{"compound": "MgHgTe2", "space_group": "Pmn21", "system": "In substituting for Hg, 1 in 8", "method": "r2SCAN", "energy of substitution [eV]": 0.2}
{"compound": "V2CrCo", "space_group": "P4/mmm", "system": "(110) surface, 4.1 Å film", "method": "r2SCAN", "remark": "doubtful", "net spin moment [Bohr magnetons per atom]": 0.2}
{"compound": "Fe3Al2", "space_group": "#43", "system": "(010) surface, 12.3 Å thick film", "method": "r2SCAN", "remark": "doubtful: the cells may differ in a second way, such as a distortion that only some of them made, so their differences needn't come from the stated change", "N(E) within ~0.2 eV of EF [states/eV per atom]": 0.557, "spin polarisation near the Fermi level [%]": -30.21, "maximum site-projected spin moment [μ_B]": 2.620}
{"compound": "In4SbTe3", "space_group": "#139", "system": "(100) surface, 12.3 Å thick film", "method": "r2SCAN", "average nearest-neighbor distance [angstrom]": 3.018, "slab thickness between the outermost nuclei [angstrom]": 9.972, "smallest interatomic separation [angstrom]": 2.934}
{"compound": "HfZr7Si8", "space_group": "#8", "method": "MS-PBEl", "remark": "doubtful: it includes the strain energy of another functional's geometry", "ΔEf [eV/atom]": -0.9}
{"compound": "Ta2MoSi2C5", "space_group": "#156", "method": "PET-MAD-S 1.6 (machine-learned potential)", "ΔEf [eV/atom]": 0.0}
{"compound": "PdCu2", "space_group": "#139", "system": "(001) surface, 13.4 Å thick film", "method": "PET-OMAD-S (machine-learned potential)", "surface energy [J/m^2]": 1.9}
{"compound": "MnRhCl6", "space_group": "#5", "system": "2D slab, thickness 1 layer", "method": "r2SCAN", "maximum site-projected spin moment [μ_B]": 3.845}